{"formula": "Ag4La3SbO4S4", "sg": "I4mm, #107", "xc": "vdW-DF-cx", "theoretical band-gap energy [eV]": 1.66}
{"formula": "HgMg4S5", "sg": "I-4, #82", "case": "+3% uniaxial strain parallel to [110]", "xc": "HSE12", "theoretical band-gap energy [eV]": 3.69}
{"formula": "C10H8Cl2AgI2N2", "sg": "P-1, #2", "case": "under biaxial strain of -3.6% in the (001) plane, other dimensions fixed", "xc": "HSE06+D3(BJ)", "theoretical band-gap energy [eV]": 0.00}
{"formula": "2H-TaS2", "sg": "P63/mmc, #194", "case": "+2.4% uniaxial strain parallel to [1-100]", "xc": "OFR2", "theoretical band-gap energy [eV]": 0.00}